Calculated properties

chalcopyrite MgSiN2(110) (8.2 Å film) was studied in r2SCAN meta-GGA, where its electron affinity (EA) equals 2.57 eV.